Formula	Symmetry	Theory	Remark	B_0 [GPa]
CoRuAg	I4mm	DFT (PBEsol)	-	201
LaMn2Os2P4Y	C222, No. 21	hybrid DFT (HSE06)	-	141
NbMoSSe3	P3m1	HSE06+D3(BJ)	-	66
ordered KBeAs0.25P0.75	Imm2, No. 44	HSE12	-	48
NaRbTe	P4/nmm, No. 129	DFT (PBEsol)	-	17
C2KPtRb	P3m1, No. 156	PET-MAD-S 1.6 (machine-learned potential)	-	42
Co5Ni2Pt	I4/mmm, No. 139	DFT (PBEsol)	-	239
Hf2MoIn	P4/mmm	DFT (PBEsol)	-	134
Ga4PBiSb2	Pmm2	DFT (PBEsol)	-	54
Cd4MnSe2Te3	Imm2, No. 44	PET-OMat-S (machine-learned potential)	not the ground state	39
Ge4Si3Ta	R3m, No. 160	PET-OMAD-S (machine-learned potential)	-	79
AlMnNb	P6_3/mmc, No. 194	DFT (PBEsol)	-	151
Ag3Se2Te4Tl3	C2/m, No. 12	PET-MAD-S 1.6 (machine-learned potential)	-	46
PtRh2Sn	P4/mmm, No. 123	PET-OMat-S (machine-learned potential)	-	189
AgAl5	P2/m, No. 10	PET-OMat-S (machine-learned potential)	-	81
Cu2PtTi	P4mm, No. 99	MACE-MPA-0 (machine-learned potential)	-	142
Al2CaSe4	I-4, No. 82	SOGGA	doubtful: it relaxed to a cell whose proportions differ from the given one's by over 8%	31
ZrWIr6	P-6m2	DFT (PBEsol)	-	339
ordered Ga0.2Al0.8As	I-4m2, No. 119	PET-OMAD-S+D3(BJ) (machine-learned potential)	-	72
ordered CdS0.8Te0.2	I-4, No. 82	Stillinger-Weber (force field)	-	57
CuLaLu2	P4mm, No. 99	hybrid DFT (HSE06)	-	46
Al2InN6Sc3	P3m1, No. 156	DFT (PBEsol)	-	218
H4La2S2Sr	I4/mmm, No. 139	PBEsol+D3(BJ)+SOC	-	72
Cu2AgAlS4	I-42m	DFT (PBEsol)	-	85
AlNO4	P2_1, No. 4	DFT (PBEsol)	-	49
ordered In0.8Al0.2N	R3m, No. 160	GFN1-xTB (tight binding)	-	79
B4V	Immm, No. 71	DFT (PBEsol)	-	268
PbSn3Te4	Pm-3m, No. 221	DFT (PBEsol)	-	47
CdGa2SiO6	P-3m1	SevenNet-l3i5+D3(BJ) (machine-learned potential)	-	91
CdP2Rb4	R-3m, No. 166	PET-MAD-S 1.6 (machine-learned potential)	-	15
Be2PbS3	P-3m1, No. 164	PET-MAD-S 1.6 (machine-learned potential)	-	92
ordered BiSbSTe1.5Se0.5	Cm, No. 8	SevenNet-0+D3(BJ) (machine-learned potential)	-	37